Simulation summary

Calculations on Al$_2$SSe$_2$ (No. 12) with PET-OMAD-S+D3(BJ) (machine-learned potential) (remark: without LO-TO splitting) yield a maximum zone-center phonon frequency (no LO-TO splitting) of 464 cm^-1.